{"compound": "Li2ThBr6", "space_group": "P-31m", "method": "HSE06+D3(BJ)", "bulk modulus K [GPa]": 18}
{"compound": "Ag2PtZr", "space_group": "Cmcm, orthorhombic", "system": "at the lattice parameters of ZrPtPd2", "method": "LDA", "electronic density of states near the Fermi level (within about 0.2 eV) [states/eV per atom]": 0.814}
{"compound": "AuSeSrTe2Y", "space_group": "Cmcm, orthorhombic", "method": "r²SCANh", "computed Eg [eV]": 1.57}
{"compound": "Ag3Ni2", "space_group": "R-3m, rhombohedral", "method": "rVV10", "electronic density of states near the Fermi level (within about 0.2 eV) [states/eV per atom]": 0.821, "electron spin polarization in an energy window around EF [%]": -32.69}
{"compound": "AsNa2S4Sc", "space_group": "P2/m, monoclinic", "method": "LDA", "formation energy [eV atom⁻¹]": -1.28}
{"compound": "Ca2P2O7", "space_group": "C2/m", "method": "PET-OMat-S (machine-learned potential)", "wavenumber of the lowest-lying optical phonon at the Brillouin zone centre (negative if imaginary) [cm-1]": 67.96}
{"compound": "AgPd2V", "space_group": "P4/mmm, tetragonal", "method": "HSE06", "wavenumber of the lowest-lying optical phonon at the Brillouin zone centre (negative if imaginary) [cm-1]": 91.47}
{"compound": "MgCd4Hg3Se8", "space_group": "P3m1", "method": "PBEsol", "formation energy [eV atom⁻¹]": -0.51}
{"compound": "Al2SrTe4", "space_group": "Cccm, orthorhombic", "method": "r2SCAN", "electron effective mass m* [m_e]": 0.32}
{"compound": "GeRhTi", "space_group": "P6_3/mmc, hexagonal", "method": "PBEsol", "wavenumber of the lowest-lying optical phonon at the Brillouin zone centre (negative if imaginary) [cm-1]": 102.6, "basal-plane ρe-ph at 300 K [μΩ-cm]": 38.88, "c-axis resistivity due to electron-phonon scattering at 300 K [μΩ-cm]": 10.79, "electron-phonon coupling strength λ": 0.534, "electronic mean free path ℓ at 300 K [nm]": 4.368}
{"compound": "Br4CsGeRb", "space_group": "I4mm, tetragonal", "system": "+2% isotropic strain within the (110) plane", "method": "r²SCAN+D3(BJ)-ATM", "remark": "without LO-TO splitting", "ω_max(Γ) [cm-1]": 129}
{"compound": "Cl4KRb2Tl", "space_group": "P2/m, monoclinic", "system": "at the lattice parameters of Rb2KTlBr4", "method": "r2SCAN", "⟨dNN⟩ [Å]": 3.367, "mean distance d_avg of the 6 nearest atoms from the Cl site [Å]": 3.394}